First-principles data

* PtLaSi (No. 109): hybrid DFT (HSE06) lowest optical phonon frequency at Γ (imaginary shown as negative) 65.21 cm⁻¹
* GaIn$_3$Se$_2$S$_2$ (No. 8), at 3 GPa: r2SCAN+D3(BJ) lowest optical phonon frequency at Γ (imaginary shown as negative) 50.87 cm⁻¹